First-principles data

formula, space group, case, functional, result
Cu2AuSi, Pmmm, 197Au Mössbauer spectrum, r2SCAN, quadrupolar splitting for Au 0.33 mm/s; gold electric field gradient (V_zz) 2.79 ×10²¹ V/m²; asymmetry parameter of the electric field gradient at Au 0.82
ZrCuAu2, Pmmn, 197Au Mössbauer spectrum, r2SCAN, quadrupolar splitting for Au 0.96 mm/s; gold electric field gradient (V_zz) 8.97 ×10²¹ V/m²; asymmetry parameter of the electric field gradient at Au 0.22
AuRb3S2, R-3c, 197Au Mössbauer spectroscopy, r²SCAN+rVV10, quadrupolar splitting for Au -6.45 mm/s; gold electric field gradient (V_zz) -60.8 ×10²¹ V/m²; asymmetry parameter of the electric field gradient at Au 0.00
Ir3CrNa4S8, R-3m, 193Ir Mössbauer spectroscopy, r2SCAN, quadrupolar splitting for Ir 1.49 mm/s; iridium electric field gradient (V_zz) 8.48 ×10²¹ V/m²; asymmetry parameter of the electric field gradient at Ir 0.95
IrZr3Sc3Te2, P-62m, 193Ir Mössbauer spectroscopy, r2SCAN, quadrupolar splitting for Ir 5.88 mm/s; iridium electric field gradient (V_zz) 38.1 ×10²¹ V/m²; asymmetry parameter of the electric field gradient at Ir 0.00
BaAuTe2, I-42d, 197Au Mössbauer spectrum, r²SCAN+rVV10, quadrupolar splitting for Au 1.49 mm/s; gold electric field gradient (V_zz) 14.1 ×10²¹ V/m²; asymmetry parameter of the electric field gradient at Au 0.00
BiAuLa, R-3m, 197Au Mössbauer spectroscopy, r²SCAN+rVV10, quadrupolar splitting for Au -0.23 mm/s; gold electric field gradient (V_zz) -2.15 ×10²¹ V/m²; asymmetry parameter of the electric field gradient at Au 0.00
AuPdMnMg, F-43m, 197Au Mössbauer spectroscopy, r2SCAN, quadrupolar splitting for Au -0.33 mm/s; gold electric field gradient (V_zz) -3.09 ×10²¹ V/m²; asymmetry parameter of the electric field gradient at Au 0.33
Al2Ir3Sr, P6/mmm, 193Ir Mössbauer spectroscopy, r2SCAN, quadrupolar splitting for Ir -3.17 mm/s; iridium electric field gradient (V_zz) -19.9 ×10²¹ V/m²; asymmetry parameter of the electric field gradient at Ir 0.44
Al3Au2AgY2Ca, Amm2, 197Au Mössbauer spectroscopy, r2SCAN, quadrupolar splitting for Au 2.06 mm/s; gold electric field gradient (V_zz) 19.0 ×10²¹ V/m²; asymmetry parameter of the electric field gradient at Au 0.37
AlAuZr, Pnma, 197Au Mössbauer spectroscopy, r2SCAN, quadrupolar splitting for Au 1.35 mm/s; gold electric field gradient (V_zz) 12.6 ×10²¹ V/m²; asymmetry parameter of the electric field gradient at Au 0.27
TlCdIrH6, P312, 193Ir Mössbauer spectroscopy, r2SCAN, quadrupolar splitting for Ir -0.31 mm/s; iridium electric field gradient (V_zz) -2.02 ×10²¹ V/m²; asymmetry parameter of the electric field gradient at Ir 0.00